First-principles data

According to optB88-vdW//rev-vdW-DF2, the surface step CH3C* + O* → CH2C* + OH* on the (321) face of molybdenum (remark: not checked against measurements) has a reaction energy E_rxn, non-interacting separate adsorbates of 0.25 eV. At the ωB97M-V//r2SCAN+rVV10 level, the reaction Cl* + PH3 → PH2* + HCl on Cl-capped silicon (100)-(2×1) surface, one Cl on each atom of the dimers (surface cell area 1.18 nm²) (remark: not checked against measurements; the gaseous product is hardly bound there) shows a reaction energy from the separated reactants to the adsorbed products of 0.70 eV. At the r2SCAN+rVV10//rev-vdW-DF2 level, SiCl(CH3)2(a) → Si(CH3)2(a) + Cl(a) on the Ru(0001) facet (remark: not checked against measurements) shows a reaction energy E_rxn, non-interacting separate adsorbates of -0.83 eV. At the optB88-vdW//rev-vdW-DF2 level, dissociation of adsorbed Co(C2H4) into Co* and C2H4* on Co(0001) (remark: this method puts whole depositions too far uphill) shows a reaction energy E_rxn, non-interacting separate adsorbates of 0.17 eV. At the RPBE//rev-vdW-DF2 level, the reaction Al(CH3CH(CH2)CH3)2(acac)* → Al(CH3CH(CH2)CH3)2* + acac* on Al-terminated RuAl(100) (acac: acetylacetonate) (remark: this method puts whole depositions too far uphill) shows a reaction energy E_rxn, non-interacting separate adsorbates of 1.34 eV. At the RPBE//r2SCAN+rVV10 level, the reaction C6H9* + H2O → hexyne + OH* at a full inhibitor layer of 3-hexyne (bound by hexyne → C6H9* + ½ H2; 2.7 per nm²) on clean (111) surface of copper (surface cell area 1.48 nm²) (remark: r2SCAN+rVV10 missed its lab check on layers' densities and losses) shows a reaction energy from the separated reactants to the adsorbed products of -0.15 eV, a reaction energy to the fully separated products, referenced to the separated reactants of -0.78 eV and a by-product desorption energy of -0.64 eV. At the ωB97M-V//r2SCAN+rVV10 level, the reaction O-H* + SiMe3(NMe2) → O-SiMe3* + HNMe2 (SiMe3(NMe2) = (dimethylamino)trimethylsilane) on OH-covered m-HfO2(-111) (terminal hydroxyls: 2.3 nm⁻², bridging hydroxyls: 2.3 nm⁻²) (surface cell area 1.31 nm²) (remark: not checked against measurements; the reference surface relaxed to a lower form) shows a reaction energy from the separated reactants to the adsorbed products of -1.51 eV, a reaction energy to the fully separated products, referenced to the separated reactants of -1.12 eV and a by-product desorption energy of 0.39 eV. At the r2SCAN on r2SCAN+rVV10 geometries level, the reaction P-O + HF → P-F + H-O of one molecule with one P-O bond in borophosphosilicate glass with three B and two P to 14 Si (modelled as Si28B6P4O75) (at one 1.57 Å bond picked as typical, with the attacked P bonded to 4 O, and the leaving O to 1 P and 1 Si at an angle of 134° to the bond) (remark: the same calculation in r2SCAN+rVV10 missed its lab check on reaction energies; the glass is a bond-switching model) shows an E(product) − E(empty glass) − E(free molecule) of -0.13 eV. At the rev-vdW-DF2 level, the reaction Al(CH3)2Cl* → Al(CH3)2* + Cl* on Ni(111) (remark: this method puts whole depositions too far uphill; a bond is so stretched that an adsorbate may be little more than its pieces; a pose with a barely broken bond is lower) shows a reaction energy E_rxn, non-interacting separate adsorbates of -0.20 eV. According to RPBE//rev-vdW-DF2, the reaction Ta(CH3NCH2)(N(CH3)2)4* → Ta(N(CH3)2)4* + CH3NCH2* on Si-terminated TaSi2(10-12) (remark: this method puts whole depositions too far uphill) has a reaction energy E_rxn, non-interacting separate adsorbates of -1.25 eV. According to rev-vdW-DF2//r2SCAN+rVV10, the reaction O-H* + Mo(NMe2)4 → O-Mo(NMe2)3* + HNMe2 (Mo(NMe2)4 = tetrakis(dimethylamido)molybdenum) at a full inhibitor layer of bis(dimethylamino)dimethylsilane (bound by SiMe2(NMe2)2 + H* → SiC4H12N* + C2H7N; 1.8 per nm²) on amorphous Al2O3 surface bearing 7.2 OH groups per nm² (surface cell area 1.11 nm²) (remark: not checked against measurements; one patch of a glass that a learned potential made; the slab has a lower form) has a reaction energy to the fully separated products, referenced to the separated reactants of 0.60 eV. At the r2SCAN+rVV10//rev-vdW-DF2 level, CH2CCCHCH2CHC* → CCHCH2CHC* + CH2C* on Ir(111) (remark: not checked against measurements) shows a reaction energy E_rxn, non-interacting separate adsorbates of -1.16 eV. According to HSE06-D3(BJ)//r2SCAN+rVV10 with a CCSD(T) cluster correction, the etch step (*O)3Si(CH3) + HCl(g) → (*O)3SiCl + CH4(g) (HCl replacing CH3) on amorphous SiO2 slab with 4.1 Si-bound CH3 groups per nm² of surface (scission of the 1.84 Å bond at the Si with starting bonds Si-O 1.61, 1.64, 1.66 Å and Si-C 1.84 Å, in-plane cell area 1.45 nm²) (remark: not checked against measurements; may include the release of crowding strain; one patch of a glass that a learned potential made; one site of one small amorphous model) has an E_rxn (non-interacting products minus non-interacting reactants) of -1.00 eV, a final-state energy relative to the separated reactants (products still adsorbed) of -1.23 eV and a desorption energy of the gas-phase product of 0.23 eV. According to rev-vdW-DF2, the reaction AlH(Cp)* → AlH* + (Cp)* on Al/Sc-terminated Al3Sc(111) (remark: this method puts whole depositions too far uphill) has a reaction energy E_rxn, non-interacting separate adsorbates of -0.47 eV. At the HSE06-D3(BJ)//r2SCAN+rVV10 with a ωB97M-V cluster correction level, the etch step (*Ge)2(*SiF)GeF + H(g) → (*Ge)2GeHF + *SiF• (H• breaking the Ge-Si dimer bond, from the Ge side) on Si0.5Ge0.5(100)-(2×1), with one F on each dimer atom (1.22 nm² cell) (remark: not checked against measurements; one random arrangement of the alloy) shows a reaction energy from the separated reactants to the product of -1.29 eV. According to RPBE//rev-vdW-DF2, SiICH3* → CH3* + SiI* on hex. MoSi2(10-11) (Si-term.) (remark: not checked against measurements) has a reaction energy E_rxn, non-interacting separate adsorbates of -0.31 eV. According to r2SCAN+rVV10//rev-vdW-DF2, the reaction SiH2OC(CH3)(CHC(CH3)(O))* → SiHOC(CH3)(CHC(CH3)(O))* + H* on Si-terminated IrSi(011) (axes b < a < c) (remark: not checked against measurements) has a reaction energy E_rxn, non-interacting separate adsorbates of -0.33 eV. According to optB88-vdW//rev-vdW-DF2, the surface dissociation step CH3CC* + * → CH2CC* + H* on Co/Si-terminated CoSi(100) (remark: not checked against measurements) has a reaction energy E_rxn, non-interacting separate adsorbates of 0.71 eV. At the r2SCAN+rVV10//rev-vdW-DF2 level, the surface reaction SiHOC(CH3)(CHC(CH3)(O))(ads) → acac(ads) + SiH(ads) on CsCl-type RuSi(110) with Ru/Si termination (acac: acetylacetonate) (remark: not checked against measurements) shows a reaction energy E_rxn, non-interacting separate adsorbates of 0.58 eV. According to r2SCAN+rVV10//rev-vdW-DF2, CH3CHCHCH2(a) → CH2CHCHCH2(a) + H(a) on the Rh(111) facet (remark: not checked against measurements; the slab's lower magnetic state isn't used) has a reaction energy E_rxn, non-interacting separate adsorbates of -0.31 eV. According to optB88-vdW//rev-vdW-DF2, cyclo[CH(SiH3)CHCHCHCH](ads) → C5H5(ads) + SiH3(ads) over Si-terminated Mo3Si (110) (remark: not checked against measurements) has a reaction energy E_rxn, non-interacting separate adsorbates of 0.04 eV. According to rev-vdW-DF2//r2SCAN+rVV10, the reaction O-H* + Hf(NMe2)4 → O-Hf(NMe2)3* + HNMe2 (Hf(NMe2)4 = tetrakis(dimethylamido)hafnium) at a full inhibitor layer of aniline (bound by aniline + OH* → C6H6N* + H2O; 3.9 per nm²), less one molecule per cell, on amorphous Ta2O5 with 4.7 OH per nm² (1.27 nm² cell) (remark: not checked against measurements; one patch of a glass that a learned potential made; the slab has a lower form) has a reaction energy from the separated reactants to the adsorbed products of -1.48 eV and a reaction energy to the fully separated products, referenced to the separated reactants of -1.20 eV. At the HSE06-D3(BJ)//r2SCAN+rVV10 level, the reaction O-H* + Mo(NMe2)4 → O-Mo(NMe2)3* + HNMe2 (Mo(NMe2)4 = tetrakis(dimethylamido)molybdenum) on amorphous TiO2 with 4.1 OH per nm² (1.46 nm² cell) (remark: not checked against measurements; one patch of a glass that a learned potential made) shows a reaction energy from the separated reactants to the adsorbed products of -2.47 eV, a reaction energy to the fully separated products, referenced to the separated reactants of -1.55 eV and a by-product desorption energy of 0.92 eV. According to r2SCAN+rVV10//rev-vdW-DF2, AlH2(CH3)* → AlH(CH3)* + H* on the Al-terminated θ-CuAl2(001) surface (remark: this method puts whole depositions too far uphill) has a reaction energy E_rxn, non-interacting separate adsorbates of 0.36 eV.